{"compound": "Sn2Mg6O", "space_group": "No. 164", "method": "r²SCAN", "K_0 [GPa]": 60}
{"compound": "Zn2Ag7Ca3", "space_group": "No. 166", "method": "MACE-MPA-0 (machine-learned potential)", "K_0 [GPa]": 50}
{"compound": "Pb3SSeTe", "space_group": "No. 11", "method": "GGA-PBEsol", "K_0 [GPa]": 13}
{"compound": "Ru8Mn4Sb3As", "space_group": "No. 221", "method": "MACE-MPA-0 (machine-learned potential)", "K_0 [GPa]": 218}
{"compound": "Zn2MgCd3Se5Te", "space_group": "No. 8", "method": "PET-MAD-S 1.6+D3(BJ) (machine-learned potential)", "K_0 [GPa]": 52}
{"compound": "Zn2CdMgO4", "space_group": "No. 119", "method": "GGA-PBEsol", "K_0 [GPa]": 165}
{"compound": "YPtAg2", "space_group": "I4/mmm", "method": "PET-OMAD-S (machine-learned potential)", "K_0 [GPa]": 113}
{"compound": "WTi2Ge2", "space_group": "No. 127", "method": "PET-OMat-S (machine-learned potential)", "K_0 [GPa]": 165}
{"compound": "Hf4SiC2", "space_group": "No. 63", "method": "r²SCAN", "K_0 [GPa]": 184}
{"compound": "Ru2Ti3Hf", "space_group": "No. 38", "method": "MACE-MPA-0 (machine-learned potential)", "K_0 [GPa]": 169}
{"compound": "NiPdLa2Sb2", "space_group": "No. 187", "method": "PET-OMat-S (machine-learned potential)", "K_0 [GPa]": 78}
{"compound": "SrNiCuSi", "space_group": "R3m", "method": "SevenNet-0 (machine-learned potential)", "K_0 [GPa]": 68}
{"compound": "AlGa4N3P2", "space_group": "No. 5", "method": "GGA-PBEsol", "K_0 [GPa]": 133}
{"compound": "GaAl2Li3S6", "space_group": "No. 8", "method": "GGA-PBEsol", "K_0 [GPa]": 63}
{"compound": "Ca3PBr3", "space_group": "No. 221", "method": "HSE", "K_0 [GPa]": 39}
{"compound": "AlV8Ge2", "space_group": "No. 12", "method": "r²SCAN", "K_0 [GPa]": 184}